DFT results

platinum monoxide (PtO) (space group F-43m)
functional: LDA
remark: doubtful: it includes the strain energy of another functional's geometry
energy difference ΔE with respect to the P42/m phase: 877.6 meV/atom